Calculated properties

Formula; Case; Theory; Remark; Transition level above valence band of bixbyite In2O3 (0/-1) [eV]; Transition level above valence band of bixbyite In2O3 (-1/-2) [eV]
extra oxygen atom in an interstitial position near the boundary between Al2O3 (amorphous) and In2O3(001) (bixbyite); interface 2, depth 0.4 Å into a-Al2O3, CN(Al) = 2 and CN(In) = 1 for charge +2, CN(Al) = 4 for charge -2; HISS; "one site in one model; a metastable level in HSE06; the defect moves or rebonds away from this site; its depth differs with its charge; the same calculation in HSE06 missed its lab check"; 3.04; 2.98